- bixbyite In2O3 [Ia-3], Ga on In's site next to interstitial O, charge +1, spin 1/2, on the In site with 6 O at a mean 2.19 Å, about C1 symmetry, nucleus: In with 6 O at 2.13 to 2.24 Å, 4.7 Å from the atom with the most spin: HSE06 (remark: the isotropic part lacks core polarization) smallest-magnitude principal value of the ¹¹⁵In hyperfine tensor -5.97 MHz, indium-115 hyperfine tensor eigenvalue with the second-largest absolute value -9.08 MHz, largest-magnitude principal value of the ¹¹⁵In hyperfine tensor -9.34 MHz